Formula	Symmetry	System	Theory	Remark	Result
ZnO (space group P63mc) doped with 1.2×10²¹ cm⁻³ Br (2.78% of the O sublattice)	-	neutral dopants arranged periodically, fixed undoped r2SCAN cell, without spin-orbit interaction	TASK on r2SCAN geometries	the same calculation in HSE06 missed its lab check	rigid-band blue shift of the absorption edge of the undoped host at the same electron density 1.281 eV; optical effective mass of the undoped host in the rigid-band approximation at the same electron concentration 0.460 m_e; unscreened plasma frequency ħω_p (rigid-band model of the undoped host, same electron density) 1.88 eV
a-SiC:H (42 at.% H, Si₄₀C₄₄H₆₀)	-	one Ne atom, energetically preferred site in one glass model, centered 2.41 Å from the nearest atom of the unperturbed network, closest approach Ne–H at 2.45 Å, guest at rest	r2SCAN+rVV10	the glass is a bond-switching model	highest harmonic frequency from the guest-only partial Hessian 100 cm^-1; 2nd highest harmonic normal-mode frequency of the gas species with the glass network fixed 40 cm^-1
cyclo-[C(CH(CH₃)₂)CHCC(CH₃)(O)CHCH] on Ru(101̄5)	-	-	RPBE//rev-vdW-DF2	the same calculation in rev-vdW-DF2 missed its lab check	formation energy referenced to gas-phase CH₄, H₂O and H₂ 11.28 eV
amorphous In-Ga oxide (In:Ga = 1:5)	-	Ga atom (neighbours O at 1.89, 1.92, 2.02 and 2.04 Å; nearest metal Ga at 3.08 Å; 1.86 Å from the defect) with the most spin in its sphere at an O vacancy (charge +1; the missing O was bonded to 1 In and 2 Ga; nearest metals Ga at 1.9 Å, In at 2.2 Å, Ga at 2.4 Å, Ga at 3.4 Å and Ga at 3.7 Å)	HSE06 on r2SCAN geometries	not checked against measurements; a learned potential made the glass; this method's Ga and In couplings were 30 to 70% too small in two measured radicals; the isotropic part lacks core polarization; this form is never the stable one in HSE06	Ga-69 isotropic HFCC 2026 MHz; smallest-magnitude principal value of the ⁶⁹Ga hyperfine tensor 1968 MHz; intermediate-magnitude principal value of the ⁶⁹Ga hyperfine tensor 1971 MHz; ⁶⁹Ga hyperfine tensor eigenvalue of greatest magnitude 2140 MHz
beta-Si₃N₄	-	Ga_Si center, charge 0, spin 1/2, about Cs symmetry, nucleus: Si with 4 N at 1.72 to 1.74 Å, 4.22 Å from the atom with the most spin, mean of 2 alike	HSE06	the isotropic part lacks core polarization	eigenvalue of A(²⁹Si) closest to zero 1.02 MHz; ²⁹Si principal hyperfine coupling constant (intermediate in magnitude) 1.51 MHz; silicon-29 hyperfine interaction along the principal axis of strongest coupling 1.59 MHz
bare Ir(111)	-	Si atom (in C6H14NSi; bonded to N, and to 3 Ir of the surface) of reacted SiH3(NiPr2) (split into C6H14NSi (on Ir) and 3 × H (on Ir)), coverage 0.98 per nm²	r2SCAN on r2SCAN+rVV10 geometries	other products may be lower	ground-state partial charge on Si from Bader analysis 2.15 e; Si Bader charge (core-hole state, incl. hole charge) 1.03 e; screening electrons gained by the adsorbate with the core hole (Bader count, which overstates charge transfer) 1.93
a-InGaZnO (In:Ga:Zn = 1:3:2)	-	Zn atom (bonded to 4 O; 3.77 Å from the defect) (the higher in coupling of 2 such) at an O vacancy holding two H (charge 0; as two H on metals; the missing O was bonded to 2 Ga and 1 Zn; nearest metals Ga at 1.7 Å, Zn at 2.0 Å, Ga at 2.0 Å, Ga at 3.1 Å and In at 3.4 Å)	LAK on r2SCAN geometries	such values missed their lab check; a learned potential made the glass	C_Q(⁶⁷Zn) 23.2 MHz
supported Ir4 cluster on low-cristobalite SiO₂(101) covered with OSiMe3 at 2.4 groups/nm² and OH at 2.4 groups/nm²	-	most stable configuration found, no reaction with the surface	r2SCAN+rVV10	this method missed its lab check; may include a change of the surface itself; an atom lies within the surface; rests on an intact structure that is metastable against reacting with the surface; the flat form isn't level	−E_form per atom of the adsorbed cluster, relative to isolated adatoms (positive = stable) 2.08 eV; E_(N−1) + E_1 − E_N (adsorbed clusters and isolated adatom) 2.89 eV; formation energy per atom relative to the bulk metal 3.66 eV; per-atom atomisation energy of the adsorbed cluster into gas-phase atoms, leaving the clean slab 3.92 eV; E_2 + E_2 − E_N (adsorbed clusters, N the total number of atoms) 4.29 eV
monoclinic scandium aluminum nitride (ScAl₇N₈)	Cm, No. 8	Sb_Sc center, ordered phase of the alloy	r2SCAN	-	distance between Sb and its nearest neighbor N in the -1 charge state 2.08 Å; off-center displacement of Sb (charge state -1) 0.26 Å
gaseous methoxo(methyl)bis(methylcyclopentadienyl)hafnium (Hf(MeCp)2Me(OMe))	-	C atom (bonded to 3 C and Hf; one of 2 alike), isolated molecule	r2SCAN on r2SCAN+rVV10 geometries	-	ground-state partial charge on C from Bader analysis -0.17 e; C Bader charge (core-hole state, incl. hole charge) -1.25 e
cubic Al	Fm3̄m, No. 225	Al-site Sn at the energy barrier top for 1/6[112̄] shear on (111)	r2SCAN	-	d_min(Sn–X) at the site nearest the fault plane, X = any neighboring atom 2.873 Å; nearest-neighbor distance of Sn far from the fault 2.899 Å; defect relaxation volume away from the fault, in the bulk-like region 10.8 Å3
gaseous TiCl2(NEt2)⁻	-	triplet, anion of: dichloro(diethylamido)titanium	ωB97X-D3(BJ)	-	Hirshfeld charge on Ti 0.18 e; Hirshfeld (stockholder) charge of each Cl atom -0.41 e; Hirshfeld partial charge on the diethylamino group -0.36 e; Hirshfeld spin population on the Ti atom 1.82; spin population (Hirshfeld) of each chlorine atom 0.04; net Hirshfeld spin of the N(C2H5)2 fragment 0.12
amorphous organosilicate dielectric (SiCOH) averaging 0.67 methyl groups per silicon atom (simulated as Si₂₇C₁₈O₄₅H₅₄)	-	reaction Si-CH3 + HBr → Si-Br + CH4 of one molecule with one Si-CH3 bond, after reaction at a single typical site (originally: bond length 1.84 Å, attacked Si with 3 O and 1 C neighbors, departing C with 3 H and 1 Si at 110°, 112° and 112° to the bond)	r2SCAN+rVV10	the glass is a bond-switching model	internuclear distance r between the attacked silicon and the bromine of the attacking molecule 2.20 Å
gas-phase reaction WOBr → WO + Br	-	-	a collision-limit estimate on CCSD(T)//PBE0-D3(BJ) with Lindemann falloff	not checked against measurements; spin-orbit coupling is treated only roughly; a ground state's spin is unsure	log10 of the upper limit to the rate constant in s⁻¹ at 300 °C in 100 Pa of N₂ -23.4
Si-I	-	Crᵢ-Al_Si associate, charge 0, spin 5/2, about C3v symmetry, nucleus: Si with 4 Si at 2.32 to 2.41 Å and 1 Cr at 2.50 Å, 2.5 Å from the atom with the most spin, mean of 3 alike	HSE06	the isotropic part lacks core polarization	eigenvalue of A(²⁹Si) closest to zero 8.14 MHz; ²⁹Si principal hyperfine coupling constant (intermediate in magnitude) 8.86 MHz; silicon-29 hyperfine interaction along the principal axis of strongest coupling 10.3 MHz
hexagonal zirconium tin selenide (Zr₅Sn₃Se)	P6₃/mcm, No. 193	r2SCAN-relaxed structure	HSE06	-	areal ballistic conductance for transport normal to the (0001) plane 0.270 ×10¹⁵ S/m²; areal ballistic conductance for transport normal to the (101̄0) plane 0.169 ×10¹⁵ S/m²; areal ballistic conductance for transport normal to the (112̄0) plane 0.173 ×10¹⁵ S/m²; areal ballistic conductance for transport normal to the (101̄1) plane 0.239 ×10¹⁵ S/m²